{"compound": "chalcopyrite CaGeN2", "method": "r²SCAN+rVV10", "enthalpy of formation [eV per atom]": -0.87}
{"compound": "monoclinic AuO2Pd", "space_group": "C2/m", "system": "NM calculation", "method": "DFT-r2SCAN", "enthalpy of formation [eV per atom]": -0.31}
{"compound": "monoclinic AgCd2GaTe4", "space_group": "Cm", "method": "r²SCAN+rVV10", "enthalpy of formation [eV per atom]": -0.37}
{"compound": "cubic perovskite silver niobate", "method": "DFT-r2SCAN", "enthalpy of formation [eV per atom]": -2.06}
{"compound": "tetragonal O4Pb2Ti", "space_group": "P42/mbc", "method": "DFT-r2SCAN", "enthalpy of formation [eV per atom]": -2.15}
{"compound": "hcp nickel", "space_group": "P63/mmc", "method": "DFT-r2SCAN", "enthalpy of formation [eV per atom]": 0.05}
{"compound": "orthorhombic Hf3Ni2Si3", "space_group": "Cmcm", "method": "DFT-r2SCAN", "enthalpy of formation [eV per atom]": -0.90}
{"compound": "TaMo4", "space_group": "I4/mmm", "method": "DFT-r2SCAN", "enthalpy of formation [eV per atom]": -0.12}